At the r²SCAN level, a (13-1)-oriented surface of CuGa2O2(PO4) [No. 12] shows a surface formation energy of 0.66 J/m2.